Simulation summary

Ni(dmap)2 adsorbed on Al-terminated NiAl(100), dmap: 1-dimethylamino-2-propoxide by detailed balance with unit sticking on RPBE//rev-vdW-DF2 (remark: the same calculation in rev-vdW-DF2 missed its lab check on binding energies; a bond is so stretched that an adsorbate may be little more than its pieces) → log₁₀ of the desorption rate coefficient in s⁻¹ at 200 °C -18.7, log₁₀ of the desorption rate coefficient in s⁻¹ at 300 °C -12.2, log₁₀ of the desorption rate coefficient in s⁻¹ at 400 °C -7.7